Computed values

Compound & System & Method & Remark & Transition-state level on the energy profile, with the gas-phase reactant as zero [eV] \\
\hline
transfer of one hydrogen atom from HCHO* to the surface, leaving HCO*, on Rh(111) initially covered with 1.9 EtCp groups/nm² & surface cell area 1.57 nm² & optB88-vdW//rev-vdW-DF2 & the same calculation in rev-vdW-DF2 missed its lab check on clean surfaces' barriers; any barrier to entering the layer is left out & -0.86 \\